Calculated properties

We ran r2SCAN+rVV10 on NiTaF6 (space group Fm-3m) and found that its N(E) within ~0.2 eV of EF is 1.459 states/eV per atom, its spin polarization near the Fermi level is -100 % and its largest atomic spin magnetic moment is 1.471 μ_B. We ran r²SCAN on Sb3 Sc4 Se1 (space group Cmmm) and found that its N(E) within ~0.2 eV of EF is 0.297 states/eV per atom. We ran GGA-PBEsol on Al1 As1 B1 Sb1 (space group Pmm2) (uniaxial strain ε = +1.5% along [001]) and found that its N(E) within ~0.2 eV of EF is 0.098 states/eV per atom, its E_strained − E_unstrained is 1.779 meV/atom and its σ (uniaxial, tension positive) is 1.785 GPa. When In2 Pd3 Zn1 (space group P4/mmm) is calculated with MS-B86bl, the N(E) within ~0.2 eV of EF is 0.349 states/eV per atom.